First-principles data

formula  space group  system  functional  remark  result  experiment
ScPd2Ag  P4/mmm  -  PET-OMat-S (machine-learned potential)  without LO-TO splitting  highest-frequency Γ mode without LO–TO splitting 200 cm⁻¹  -
L12 VRh3  -  +2.4% strain applied along the [001] axis  LDA  without LO-TO splitting  highest-frequency Γ mode without LO–TO splitting 238 cm⁻¹  -
cubic BeZn3S4  P-43m  +1.6% axial strain along [001] at fixed cross-section  LDA  -  static εr 8.6  -
triclinic CuAgGa2Se2Te2  P1  -  HISS  -  calculated band gap Eg 1.74 eV  -
monoclinic KSnBrI2  P2_1/m  -  LDA  -  harmonic average of the effective mass of holes over crystal directions 0.703 m_e  -
cubic InN  F-43m  (001) biaxial strain, ε = -1.2%  r²SCANh  -  calculated band gap Eg 0.41 eV  unstrained InN (zincblende, F-43m): band gap = 0.61 eV (direct)
cubic BaPt4Cd  F-43m  (001) biaxial strain, ε = +2%  r²SCAN-L  -  mean atomic volume 20.4 Å3/atom  -
AcAgOSe  P4/nmm  -  HSE06  -  calculated band gap Eg 1.97 eV  -
orthorhombic TaAlSn  Imma  -  r2SCAN  -  mass per unit volume 8.007 g/cm³; mean nearest-neighbour (NN) spacing 2.823 Å; length of lattice vector a 5.727 Å; b-axis lattice constant 7.008 Å; lattice parameter c 6.752 Å; Sn–neighbour distance averaged over the 15 closest atoms 3.534 Å  -
monoclinic CuAlSeTe  Cc  -  PBEsol  -  electron effective mass m* 0.10 m_e  -
tetragonal LaScSb  I4/mmm  -  WC  -  calculated band gap Eg 0.00 eV  -
tetragonal ScZrGe2As2  P4mm  -  r2SCAN  -  mean atomic volume 19.1 Å3/atom  -
cubic Mn3Si  Pm-3n  in the unit cell of Mo3Si  PBEsol+DMFT  -  largest persistent d-electron local moment in the paramagnet 3.040 Bohr magnetons; maximum equal-time d-shell moment 3.343 Bohr magnetons  -
tetragonal Sr4AsBiO  I4mm  -  PBEsol  -  elastic stiffness c33 73.39 GPa; elastic stiffness c44 25.21 GPa; Poisson's ratio (Hill) 0.230; vL (polycrystal) 3.899 km/s; transverse sound velocity vt of the polycrystalline aggregate 2.309 km/s; Debye temperature ΘD from the average sound velocity 247.8 K  -
monoclinic Co5Si  P2/m  -  PBEsol  doubtful: it relaxed to a cell whose proportions differ from the given one's by over 8%  net magnetization 0.96 μ_B/atom  -
TaVGa  Imma  -  MACE-MPA-0 (machine-learned potential)  without LO-TO splitting  highest-frequency Γ mode without LO–TO splitting 300 cm⁻¹  -
PtAg3  Pm-3m  -  EAM (force field)  -  mean atomic volume 15.9 Å3/atom  -
trigonal SnPt3S8  P-3m1  -  r²SCAN+rVV10  doubtful: it includes the strain energy of another functional's geometry  formation energy from the elements -0.53 eV/atom  -
monoclinic Sn2ZnO3  P2_1/m  -  SevenNet-l3i5 (machine-learned potential)  without LO-TO splitting  highest-frequency Γ mode without LO–TO splitting 486 cm⁻¹  -
triclinic La2GdAl3Te6  P1  -  TPSSh  -  net magnetization 0.58 μ_B/atom  -
monoclinic BaSnAs  P2_1/m  -  SevenNet-0 (machine-learned potential)  -  incompressibility 34 GPa  -
PtCuZn  I4mm  -  HSE06  -  mean atomic volume 13.5 Å3/atom  -
HfAl5  Cmmm  -  r²SCAN-L  -  calculated band gap Eg 0.00 eV  -
MgCdZnO3  P3m1  -0.75% uniaxial strain along [1-100]  HSE06  -  calculated band gap Eg 1.99 eV  -
monoclinic MnRuP4  P2/m  in the unit cell of MnRuAs4  PBEsol  without LO-TO splitting  highest-frequency Γ mode without LO–TO splitting 381 cm⁻¹  -
orthorhombic WRuRhPt  Pmmm  -  PBEsol  -  DOS near EF (about ±0.2 eV) 0.808 states/eV per atom; mean carrier speed at the Fermi energy 3.719 10⁵ m/s; modulus of rigidity (Hill average) 181.0 GPa; polycrystalline Young's modulus (Hill) 459.2 GPa; Poisson's ratio (Hill) 0.269; vL (polycrystal) 5.798 km/s  -
monoclinic Ag5Sn  C2  (100) biaxial strain, ε = -1%  PET-MAD-S 1.6 (machine-learned potential)  -  E(ε) − E(0) 1.218 meV/atom; mean in-plane stress (negative in compression) -1.080 GPa  -
hexagonal IrRhZn4Si2  P-6m2  -  PET-OMAD-S (machine-learned potential)  -  incompressibility 150 GPa  -
trigonal BaTiP2O8  P-3m1  -  PBEsol  -  incompressibility 78 GPa  -
monoclinic CaMg5Se6  C2/m  (100) biaxial strain, ε = -1%  PBE0  -  calculated lowest direct band-gap energy E_dir 4.091 eV  -
rhombohedral BaSeSO6  R3  -  rVV10  -  modulus of rigidity (Hill average) 3.49 GPa; polycrystalline Young's modulus (Hill) 8.93 GPa; elastic stiffness c11 21.63 GPa; elastic stiffness c12 14.39 GPa; elastic stiffness c13 -2.56 GPa; elastic stiffness c33 10.62 GPa  -
TiSi3C4  P3m1  +0.8% uniaxial strain along [0001]  PET-OMAD-S (machine-learned potential)  -  mean phonon thermal conductivity κph at a temperature of 300 K 135.0 W m⁻¹ K⁻¹; κph(300 K) perpendicular to the c axis 172.7 W m⁻¹ K⁻¹; lattice thermal conductivity κL along c at 300 K 59.69 W m⁻¹ K⁻¹; lattice thermal conductivity (κxx + κyy + κzz)/3 at 300 K with one isotope per element 151.7 W m⁻¹ K⁻¹  -